DFT results

Within r2SCAN meta-GGA, YMg14Ga (space group No. 38) is found to have an elastic shear modulus of 14.8 GPa, a Young modulus of 39.8 GPa, a Poisson ratio (ν) of 0.34, a density of 2.28 g/cm^3, a bulk modulus of elasticity of 41.5 GPa and an A^U of 3.6.

Within r2SCAN meta-GGA, V12P7 (space group No. 174) is found to have an elastic shear modulus of 115 GPa, a Young modulus of 292 GPa, a Poisson ratio (ν) of 0.27, a density of 5.75 g/cm^3, a bulk modulus of elasticity of 211 GPa and an A^U of 0.17. Experiment gives V12P7 (anti-Th7S12 type, P63/m) a density of 5.6 g/cm³ (X-ray diffraction).